First-principles data

Q: What does CAM-B3LYP give for a neutral vacant Cd site in rhombohedral CdMg2TeO6 (space group R3, #146) (supercell of 40 atoms)?
A: The calculated largest energy gap near the Fermi level is 2.830 eV, the calculated E_gap (HOMO-LUMO) is 2.293 eV, the net μ_spin per cell is 2 μB and the largest atomic spin magnetic moment is 0.531 μB.

Q: What does DFT (PBEsol) give for a neutral Hf-on-Cu antisite defect in tetragonal Ga2Cu2Ni2TiHf (space group P-4m2, #115) (supercell size: 32 atoms, reference: pure elements)?
A: The formation energy is 1.46 eV.

Task: estimate the DFT (r2SCAN) result for P on the N site in rhombohedral CuNO3 (space group R-3c, #167) (on 1 of 8 sublattice sites).
Answer: a-axis length 4.737 Å, c lattice constant 15.59 Å, mean dopant–neighbour distance over the 3 closest atoms 1.484 Å and volume change per atom 2.163 %

Q: What does PBEsol+DMFT give for cubic AlCoIrV(110) (space group F-43m, #216) (thickness t = 6.2 Å)?
A: The largest persistent d-electron local moment in the paramagnet is 0.512 μB, the largest instantaneous d-shell magnetic moment is 1.951 μB and the quasiparticle mass renormalization is 1.498.

Task: estimate the rSCAN result for orthorhombic CaZrO3 (space group Pnma).
Answer: median of the optical transition energies 8.718 eV

Q: What does DFT (LDA) give for PdSnSe4 (space group C2/m) (remark: doubtful: it includes the strain energy of another functional's geometry)?
A: The ΔE_f is -0.33 eV/atom.

Task: estimate the DFT (PBEsol) result for CaZn4Si3 (space group P4/mmm).
Answer: density of states within about 0.4 eV of the Fermi energy 0.206 states/eV per atom

Task: estimate the DFT (PBEsol) result for trigonal In3Pd4Mg2 (space group P-3m1, #164).
Answer: ΔE_f -0.56 eV/atom

Q: What does DFT (r2SCAN) give for MnPdTe2 (space group R3m)?
A: The net spin moment is 0.94 μ_B/atom.

Task: estimate the DFT (r2SCAN) result for Bi on the Ti site in rhombohedral Ni4Ti3 (space group R-3, #148) (on 1 of 12 sublattice sites) (remark: doubtful: the cells may differ in a second way, such as a distortion that only some of them made, so their differences needn't come from the stated change).
Answer: c lattice constant 4.988 Å, mean dopant–neighbour distance over the 10 closest atoms 2.811 Å and volume change per atom 2.401 %

Q: What does DFT (PBEsol) give for tetragonal AuPd2Y2(100) (space group P4/mbm, #127) (thickness t = 11.1 Å)?
A: The calculated electronic band gap is 0.00 eV.

Task: estimate the hybrid DFT (HSE06) result for Cl on the O site (4-fold site) in orthorhombic VCuMgO4 (space group Cmcm, #63) (on 1 of 16 sublattice sites).
Answer: calculated largest energy gap near the Fermi level 2.565 eV, calculated E_gap (HOMO-LUMO) 2.565 eV, net μ_spin per cell 1 μB and largest atomic spin magnetic moment 0.758 μB

Q: What does DFT (r2SCAN) give for the (11-20) surface of Sn2Ge3SeTe4 (space group R3m) (8.5 Å film)?
A: The mean distance to the closest neighbouring atom is 2.758 Å, the film thickness (nucleus to nucleus) is 6.641 Å and the separation of the closest pair of atoms is 2.622 Å.

Task: estimate the HSE06+D3(BJ) result for a neutral vacant Ti site (10-fold site) in tetragonal Ti3Te2 (space group I4/mmm, #139) (supercell of 45 atoms).
Answer: density of states within about 0.4 eV of the Fermi energy 0.499 states/eV per atom

Q: What does hybrid DFT (HSE06) give for monoclinic ordered K0.4Li0.6Br(010) (space group C2/m, #12) (thickness t = 8.4 Å)?
A: The mean distance to the closest neighbouring atom is 2.641 Å, the film thickness (nucleus to nucleus) is 7.254 Å and the separation of the closest pair of atoms is 2.402 Å.

Task: estimate the DFT (r2SCAN) result for monoclinic Sn3ZnPd4La4 (space group Pm, #6).
Answer: compression modulus 77 GPa